DFT results

Formula	System	Method	Remark	Monochromatic cell efficiency η at 405 nm [%]	Open-circuit voltage under 405 nm laser illumination [V]	Jsc/Pin (405 nm laser) [mA/W]	FF under 405 nm laser irradiation [%]
β-plumbous oxide	light: 405, lifetime: 1, gap: HSE06, bands: semilocal, shift: -0.25	a photovoltaic cell's simulation (drift-diffusion from r2SCAN+rVV10 and HSE06, with an input set by hand)	with an input set by hand	54.6	2.04	323	83